DFT results

Calculations on Cd2Sn2S3Se (#123) with BEEF-vdW (remark: doubtful: it includes the strain energy of another functional's geometry) yield a formation enthalpy of -0.5 eV per atom.

With DFT-PBEsol, we obtain for Ru4PtNi (Cm) (Cm order with 50% unlike pairs) a formation enthalpy of 0.1 eV per atom.

Calculations on Zr6CSb (#148) with DFT-HSE06 yield a formation enthalpy of -0.5 eV per atom.

Calculations on RhTa (#11) with r2SCAN+rVV10 yield a formation enthalpy of -0.5 eV per atom.

Calculations on PbGe2SSe2 (#156) with WC (remark: doubtful: it includes the strain energy of another functional's geometry) yield a formation enthalpy of -0.3 eV per atom.

Calculations on KBiSe2 (P4/mbm) with DFT-r2SCAN yield a formation enthalpy of -0.6 eV per atom.

With DFT-HSE06, we obtain for ReCs3O4 (#121) a formation enthalpy of -1.6 eV per atom.

Calculations on Al3In3Sb4As2 (#156) with DFT (LDA) (remark: doubtful: it includes the strain energy of another functional's geometry) yield a formation enthalpy of -0.1 eV per atom.

Calculations on GaPdRhFe (#216) with DFT-PBEsol yield a formation enthalpy of -0.3 eV per atom.

With rVV10, we obtain for C12H12N2Te2 (#2) a formation enthalpy of 0.0 eV per atom.

Calculations on CuInGe2O6 (R3) with DFT-PBEsol yield a formation enthalpy of -1.5 eV per atom.

Calculations on Zn4PbS5 (#119) with DFT-PBEsol yield a formation enthalpy of -0.7 eV per atom.